Computed values

* gaseous GeH3(OSiMe3)⁻, doublet, anion of: (trimethylsiloxy)germane: ωB97X-D3(BJ) (remark: the ion is at best metastable) min. Ge-H distance (centre to ligand) 1.564 Å, max. central atom-ligand distance d(Ge-H) 1.665 Å, Ge–O interatomic distance 2.052 Å, H-Ge-H bond angle (min.) 98 °, maximum bond angle θ(H-Ge-H) 105 °, H-Ge-O bond angle (min.) 92 °
* alpha-quartz SiO2 [P3221], N on O's site next to interstitial Cu, charge 0, atom: Cu with 1 N at 1.84 Å and 1 O at 1.91 Å, part of the defect: r²SCAN ΔSCF (remark: such values missed their lab check, which had only other elements) Cu 2p BE shift referenced to the Cu_i defect with charge +1 -1.24 eV, Cu 2p initial-state CLS vs. Cu_i (q = +1) -0.82 eV, final-state contribution to the Cu 2p core-level shift relative to interstitial Cu in charge state +1 -0.42 eV
* interstitial O in amorphous In-Ga-Zn oxide (In:Ga:Zn = 5:1:3), mean over sites: HSE06 (relaxed in HSE06) (remark: a learned potential made the glass; not checked against measurements, and a related check on crystals missed; the RPA puts such levels lower in energy) (0/-2) thermodynamic transition level below the conduction band edge 0.76 eV
* H3PO4-assisted hydrolysis of the Si-F bond of Si(SiH3)3-F (cluster model of halogen-etched Si) in water, 3 additional explicit water molecules, 1 M etchant, direct pathway without adduct formation: LC-ωPBE-D3(BJ)/SMD//B3LYP-D4 (remark: this method missed its lab check) Δ‡G at 25 °C (greatest increase from the reactants or any preceding local minimum) 66.6 kJ/mol, common logarithm of the transition-state theory (TST) rate per bond per second in 1 molar etchant at 25 °C 1.1
* intermediate of the gas-phase ligand exchange Ni(acac)2 + AlH3 → NiH(acac) + AlH2(acac), triplet, with both the old and the new bonds; acac: acetylacetonate: PBE0-D3(BJ)//ωB97X-D3(BJ) (remark: not checked against measurements; a ground state's spin is unsure) enthalpy minus the summed enthalpies of the isolated reactants, all at 298 K -150.1 kJ/mol
* Ge (Fd-3m) with Bi on 0.463% of the Ge sites (2.0×10²⁰ cm⁻³), periodic array of neutral dopants, at the undoped r2SCAN lattice, no spin-orbit coupling, conduction band edge taken at L: TASK on r²SCAN geometries (remark: the same calculation in HSE06 missed its lab check; the sampled k-points may miss some valleys) εF − εv 0.948 eV, energy upshift ΔE of the fundamental absorption edge 0.263 eV, electron optical effective mass 0.147 m₀, unscreened plasma energy ħω_p 1.38 eV
* adsorbate-free Cu(111), surface Cu atom (bonded to 9 Cu, and to Sb of the adsorbate; level with the adsorbate-free surface's top heavy atom) beside intact adsorbed SbCl3, surface concentration Γ = 1.14 nm⁻²: PBEsol ΔSCF on r²SCAN+rVV10 geometries (remark: its lab check passed, but had no case like this; at best metastable, as a reacted form is lower) EB(Cu 2p3/2) (EF = 0, calibrated to one experimental line) 933.09 eV, XPS chemical shift of Cu 2p3/2 from the substrate component 0.28 eV
* ligand-transfer intermediate in the gas-phase reaction In(CH3)3 + Al(CH3)2Cl → In(CH3)2Cl + Al(CH3)3, on the singlet surface, new bonds made with the old ones still present: PBE0-D3(BJ)//ωB97X-D3(BJ) (remark: not checked against measurements) enthalpy minus the summed enthalpies of the isolated reactants, all at 298 K -85.3 kJ/mol
* Yb on the Al site at the 180° domain boundary on the (10-10) plane in wurtzite AlN, inversion boundary IDB* with zigzag structure, defect with q = 0, periodic wall area 93 Å² per defect: r²SCAN+rVV10 min. Yb bond length (most stable DW site) 2.11 Å, AIM charge of Yb (Bader partitioning) at its optimal site at the domain wall 1.92 e, shortest bond length of Yb in the energetically favoured domain 2.12 Å, Bader charge on Yb in the energetically favoured domain 1.90 e
* ion-pair production in the gas phase (e + ZnCl(NH2) → ZnCl⁺ + NH2⁻ + e): CCSD(T)//ωB97X-D3(BJ) (remark: not checked against measurements) thermochemical onset at 0 K 11.78 eV
* Si-Si scission by F⁻(aq) (Si model cluster: SiH2(OH)-SiH3), associative pathway, 3 additional explicit waters, etchant concentration 1 mol/L: ωB97M-V/C-PCM//B3LYP-D4 (remark: this method missed its lab check) Δ‡G at 25 °C (greatest increase from the reactants or any preceding local minimum) 41.5 kJ/mol, common logarithm of the transition-state theory (TST) rate per bond per second in 1 molar etchant at 25 °C 5.5
* polar orthorhombic (Pca21) HfO2 with Sc on 3.12% of the cation sites and F on 1.56% of the anion sites, at zero stress, single quasirandom Hf31ScO63F supercell without domain walls, tensor axes: 1 long axis, 3 along P (P = 0 in fluorite): r2SCAN (remark: not checked against measurements) elastic stiffness coefficient c44 (Voigt notation) 96 GPa, elastic stiffness coefficient c55 (Voigt notation) 92 GPa, elastic stiffness coefficient c66 (Voigt notation) 134 GPa